Computed values

compound  symmetry  theory  density [g/cm^3]  energy above the lowest-energy combination of other phases [meV atom⁻¹]  cohesive energy Ec [eV atom⁻¹]
AlGe2N3  Pmn21  r²SCAN  4.55  126  4.80